Calculated properties

[HSE06 hybrid DFT] InCuTe₂ [No. 113], cell parameters taken from ScCuTe₂: density of states N(E) averaged over approximately EF ± 0.4 eV = 0.320 states/eV per atom, highest zone-center phonon frequency of the computed cell = 167.4 cm⁻¹